crystal, space group, case, functional, remark, result, observed
SrCaCr2O8 (strontium calcium chromium oxide), I-4m2, "(100)-oriented surface, film 3.7 angstroms in thickness", DFT-PBEsol, -, calculated minimum vertical band gap 3.021 eV, -
SrPtAuAl5 intermetallic, Imm2, "(100)-oriented surface, film 8.2 angstroms in thickness", vdW-DF2, doubtful: it includes the strain energy of another functional's geometry, surface energy γ 0.87 J/m², -
Fe3Co4Ge2, P-3m1, "(0001) surface, 22.1 Å film", PET-OMat-S (machine-learned potential), -, surface energy γ 2.17 J/m², -
Ti2Pt2GaSb (titanium platinum gallium antimonide), I-42d, "(110)-oriented surface, film 4.3 angstroms in thickness", DFT-PBEsol, -, surface energy γ 1.73 J/m², -
beta-tridymite SiO2, -, -, MS2, -, heat of formation -2.91 eV per atom, "SiO2 (tridymite): formation enthalpy -217.1 kcal/mol, or -3.138 eV/atom"
Ta4Nb2Mo intermetallic, Cmmm, -, DFT-HSE06, -, heat of formation 0.04 eV per atom, -
Co19PdB8P4, C2/m, -, r²SCAN+rVV10, -, density of states within about 0.4 eV of the Fermi energy 0.550 states/eV per atom; spin polarization P close to the Fermi level -37.54 %; max. atomic spin moment ms 1.345 Bohr magnetons, -
Ca, -, "(0001) film, about 13 Å thick, with Cd for the outermost Ca", DFT-HSE06, -, WF 3.41 eV, -
TiCoGe, Pnma, -, r²SCAN+SOC, -, density of states within about 0.4 eV of the Fermi energy 0.704 states/eV per atom, -
SrUO4 (strontium uranium oxide), R-3m, "(11-20)-oriented surface, film 5.8 angstroms in thickness", r²SCAN+D3(BJ)-ATM, -, valence band maximum below the vacuum level 4.86 eV, -
GeBi2Se4, R-3m, "sheet, 1 layer", DFT-r2SCAN, doubtful: it includes the strain energy of another functional's geometry, heat of formation -0.33 eV per atom, -
Nb3S4 (niobium sulfide), P6_3/m, "Zr_{Nb}, substituted fraction x = 1/12", DFT-PBEsol, -, density of states within about 0.4 eV of the Fermi energy 0.385 states/eV per atom, -
ZrIrGa2, Cmcm, -, SG4, -, density of states within about 0.4 eV of the Fermi energy 0.477 states/eV per atom, -
B1 CaTe, -, -, PET-MAD-S 1.6 (machine-learned potential), -, B0 40 GPa, "bulk modulus 42 GPa (NaCl type, mean cation polyhedral modulus, equals crystal's by symmetry)"
SnSTe, Imma, "V_{Te}^0, 36-atom supercell", DFT-r2SCAN, -, density of states within about 0.4 eV of the Fermi energy 0.223 states/eV per atom, -
Rb2CrCl4, I4/mmm, "(100) surface, 5.0 Å film", DFT-PBEsol, -, max. atomic spin moment ms 3.467 Bohr magnetons, -
Cu4Al3GaSe2Te6, P1, -, DFT-PBEsol, -, heat of formation -0.31 eV per atom, -
Zr3VN4, R-3m, "Ti substituting for V, 1 in 4", DFT-PBEsol, -, density of states within about 0.4 eV of the Fermi energy 0.436 states/eV per atom; spin polarization P close to the Fermi level 5.33 %, -
Sc4Pt2PdAg, R-3m, "Zr substituting for Sc (8-fold site), 1 in 16", DFT-HSE06, -, energy of substitution 0.68 eV, -
Cs3CuF6, P-1, "neutral F vacancy (site 3 of 3), 30-atom cell", DFT-r2SCAN, -, average outward relaxation of the first-neighbor shell around the defect -0.224 Å; maximum atomic displacement in the host lattice 1.045 Å, -
Co3PtCu3 intermetallic, R3m, "(11-20)-oriented surface, film 5.1 angstroms in thickness", DFT-r2SCAN, -, calculated Eg 0.00 eV, -
MgZn2Te3, I-4m2, "(100) surface, 4.4 Å film", DFT-PBEsol, -, electron affinity χ 3.21 eV, -
CoAgCu2 intermetallic, R3m, -, EAM (force field), -, B0 128 GPa, -
Li4CaSb2 (lithium calcium antimonide), R-3m, "(11-20)-oriented surface, film 9.3 angstroms in thickness", TASK, -, calculated Eg 2.04 eV, -